{"compound": "RhH(CO)4/O3 thermal ALD process for Rh on Rh(111)", "system": "doses: 10 Pa for 2 s then 100 Pa for 10 s, with 5 s purges", "method": "a mean-field microkinetic model on optB88-vdW//rev-vdW-DF2 (worse than guessing on published processes)", "remark": "this model missed its lab check; the model has no sink for the precursor's carbon, so any that stays limits growth; no sign that the precursor is stable", "maximum ALD window temperature in a 50–400 °C scan [°C]": 50}
{"compound": "thermal ALD of molybdenum by successive exposures of Mo(321) to cyclopentadienylmolybdenum dicarbonyl nitrosyl, O3 and H2", "system": "doses: 10 Pa for 2 s then 100 Pa for 10 s then 100 Pa for 10 s, with 5 s purges", "method": "a mean-field microkinetic model on RPBE//rev-vdW-DF2 (worse than guessing on published processes)", "remark": "this model missed its lab check; every site acts as a step edge in the model; the model has no sink for the precursor's carbon, so any that stays limits growth; no sign that the precursor is stable; saturation is unsure, as dense layers rebuild the surface; near this end, may be a numerical spike; near this end, the outcome rests on a by-product's vapour pressure, which is very unsure; near this end, etching may be this functional's error", "maximum ALD window temperature in a 50–400 °C scan [°C]": 325}
{"compound": "ruthenium deposition on Ru(0001) via successive CpRuMe(CO)2 and N2H4 thermal ALD half-cycles", "system": "doses: 10 Pa for 2 s then 100 Pa for 10 s, with 5 s purges", "method": "a mean-field microkinetic model on RPBE//rev-vdW-DF2 (worse than guessing on published processes)", "remark": "this model missed its lab check; the model has no sink for the precursor's carbon, so any that stays limits growth; no sign that the precursor is stable", "maximum ALD window temperature in a 50–400 °C scan [°C]": 400}
{"compound": "IrCp(CO)2/N2O thermal ALD process for Ir on Ir(111)", "system": "doses: 10 Pa for 2 s then 100 Pa for 10 s, with 5 s purges", "method": "a mean-field microkinetic model on optB88-vdW//rev-vdW-DF2 (worse than guessing on published processes)", "remark": "this model missed its lab check; the precursor already loosens a ligand as it lands; the model has no sink for the precursor's carbon, so any that stays limits growth; no sign that the precursor is stable; near this end, the outcome rests on a by-product's vapour pressure, which is very unsure", "maximum ALD window temperature in a 50–400 °C scan [°C]": 400}